At the GW (G0W0 from PBE) level, tetragonal CSe2 (carbon diselenide) in P42/mnm (P = 0.5 GPa, initial space group P42/mnm) shows a calculated band gap of 4.16 eV.
At the GGA-PBEsol level, orthorhombic La2NiSb in Pnma (-2% [001] uniaxial strain) shows a density of states within about 0.4 eV of the Fermi level of 0.815 states/eV per atom, an energy relative to the unstrained cell of 1.645 meV/atom and a uniaxial stress, positive in tension of -0.983 GPa.